Computed values

Calculations on migration of H atoms through the bulk ruthenium lattice with rev-vdW-DF2 (remark: the same calculation in r2SCAN missed its lab check) yield an energy of the substitutional H above the most stable state of H there of 2.42 eV and an energy of the interstitial H above the most stable state of H there of 0.00 eV.